DFT results

Compound; Symmetry; Theory; Shear modulus [GPa]; Young's modulus E [GPa]; Poisson's ratio (μ); Volumetric mass density [g/cm^3]; B [GPa]; Universal anisotropic index; observed
tetragonal RuAgZn2; P4/mmm; r2SCAN; 70.2; 184; 0.31; 9.96; 160; 0.95; -
trigonal AcBiSnO6; P-31c; r2SCAN; 48.5; 128; 0.32; 7.65; 117; 0.86; -
RuOsP4; P2/m; r2SCAN; 162; 387; 0.20; 7.82; 208; 0.45; -
monoclinic Y3Se2S2; C2/m; r²SCAN+rVV10; 36.5; 90.0; 0.23; 4.50; 55.2; 0.83; -
rhombohedral Rb4CdCl6; R-3c; r²SCAN+rVV10; 11.1; 28.1; 0.26; 3.26; 19.7; 0.19; -
As2Se2S; P-1; r²SCAN+rVV10; 9.1; 23.6; 0.30; 4.26; 14.0; 15; -
tetragonal Mg14InAl; P4/mmm; r2SCAN; 23.6; 59.7; 0.27; 2.27; 42.5; 0.28; -
orthorhombic SrZnOS; Pnma; r2SCAN; 32.6; 84.0; 0.29; 4.28; 65.6; 0.74; -
tetragonal In2GaSn; P4/mmm; r2SCAN; 4.2; 12.4; 0.46; 7.03; 45.3; 13; -
tetragonal Li4TcH5; I4/m; r2SCAN; 37.5; 91.1; 0.22; 2.69; 51.0; 2.9; -
tetragonal Sc2HfGa5; I4mm; r2SCAN; 37.5; 99.4; 0.33; 7.17; 95.7; 0.41; -
orthorhombic V2O3F; Cmcm; r²SCAN+U; 74.4; 190; 0.28; 4.43; 111; 2.7; V2O3F (rutile, P42/mnm): density 4.57 g/cm³ (X-ray density, X-ray cell)
TiCuSn; P63mc; r2SCAN; 56.0; 142; 0.27; 7.59; 93.9; 0.72; -
DyNi4Si; Cmmm; r2SCAN; 79.2; 206; 0.30; 8.91; 171; 0.16; -
YNiCuGa2; I-4m2; r2SCAN; 34.2; 92.9; 0.36; 7.04; 109; 0.16; -
tetragonal Pd9AgBi2; P4/mmm; r2SCAN; 39.3; 108; 0.38; 12.4; 147; 1.2; -